Computed values

- monoclinic Pt2PdGe in C2/m, no. 12: HISS+SOC D(E) averaged from about 0.4 eV below to about 0.4 eV above E_F 0.186 states/eV per atom
- silver iron oxide, (001) thin film, film thickness ~10 Å, plane indexed on the ordered lattice, Cu replacing the outermost Ag atoms: HISS maximum site-projected spin moment 4.049 μ_B
- HfPtSi in Pnma, Zr substituting for Hf, 1 in 8: PBEsol computed energy of the lowest unoccupied state relative to the highest occupied state 0.000 eV
- monoclinic TiMn2S6 in C2/m, no. 12, 2D sheet, 1-layer-thick film: r²SCAN+rVV10 computed energy band gap 0.33 eV
- L12 TiPt3: PBEsol unit cell dimension a 3.900 Å [experiment: a = 3.898 Å (L1_2, 298 K)]
- delta-elemental chromium, niobium on a lattice site (14-fold site), site fraction 1/32: PBEsol D(E) averaged from about 0.4 eV below to about 0.4 eV above E_F 0.818 states/eV per atom
- hexagonal Sc3As2Te in P63/mmc, no. 194, chlorine replacing tellurium, site fraction 1/8: r²SCAN+SOC (remark: doubtful: it includes the strain energy of another functional's geometry) substitution energy -0.08 eV
- TiMnIrZn in F-43m: PBEsol average volume per atom 13.4 Å³/atom
- TiTaWAl in F-43m, (110) surface, 4.5 Å film: r²SCAN+SOC surface energy per unit area 2.46 J/m²
- beta-BaV2P4O14, fluorine replacing oxygen (site 5 of 7), site fraction 1/28: PBEsol total spin moment per cell 9 μ_B, maximum site-projected spin moment 1.831 μ_B
- monoclinic La4RuZn2 in C2/m, no. 12: r²SCAN average volume per atom 26.0 Å³/atom
- hexagonal Sc2CoAl3 in P63/mmc, no. 194, neutral cobalt on the scandium site, 36-atom host supercell: r²SCAN+rVV10 (remark: doubtful: the cells may be in different spin or electronic states, so their differences needn't come from the stated change) D(E) averaged from about 0.4 eV below to about 0.4 eV above E_F 0.554 states/eV per atom